DFT results

transition-state theory on RPBE//r2SCAN+rVV10 run on otherwise clean Ge(001)-2×1, reaction SiHCl2* → SiHCl* + Cl* (decomposition of an adsorbed fragment; the group's Cl moves to a surface Ge atom that is three or more bonds from its site, and its Si atom bonds to a surface Ge atom that is two bonds from its site) at the two atoms of one dimer (Ge-SiHCl2 and Ge-H), 2.56 nm² cell (remark: r2SCAN+rVV10 missed its lab check on barriers; a state with two lone dangling bonds may have a lower, spin-polarized form; the reference surface relaxed to a lower form) finished: log10 k (k in s⁻¹) at 300 °C = 2.5, log10 k (k in s⁻¹) at 400 °C = 4.0, log10 k (k in s⁻¹) at 500 °C = 5.2